DFT results

When a surface W atom (bonded to 10 W, and to C of the adsorbate; level with the adsorbate-free surface's top heavy atom; one of 2 alike) beside the adsorbed product of the step RuCp2 → Ru(C5H5)* + C5H5* on bare W(110) (coverage 0.88 per nm²) is calculated with r²SCAN+rVV10 (remark: the product may have lower forms), the d$_{min}$(W–W) is 2.64 Å, the d$_{max}$(W–W) is 3.23 Å and the surface–adsorbate W–C bond length is 2.38 Å.